When OCHC(C)CHO/Ir(100) is calculated with rev-vdW-DF2, the nearest surface Ir distance from adsorbate C is 2.09 Å, the nearest surface Ir distance from adsorbate O is 2.12 Å, the d_max(C-C) within the adsorbate is 1.47 Å, the r(C–H) within the adsorbate is 1.10 Å and the r(C–O) within the adsorbate is 1.28 Å.